First-principles data

| Formula | Symmetry | Case | Functional | Result |
|---|---|---|---|---|
| CuAgTlAlS$_{4}$ | I$\bar{4}$ | - | HSE06 | lattice constant a 5.680 Å; lattice constant c 10.82 Å; density 5.054 g/cm³; mean distance to the nearest neighbour 2.345 Å |
| Nb$_{5}$MoSn$_{2}$ | P$\bar{4}$m2 | -2% biaxial strain in the (001) plane | r2SCAN | lattice constant a 5.151 Å; lattice constant c 5.354 Å; density 9.327 g/cm³; mean distance to the nearest neighbour 2.652 Å; shortest distance from Nb to its first shell of neighbours 2.519 Å; longest distance from Nb to its first shell of neighbours 3.275 Å |